## Bi2GaAsTe6 (R-3)
DFT-HSE06 results
computed VBM–CBM gap: 0.79 eV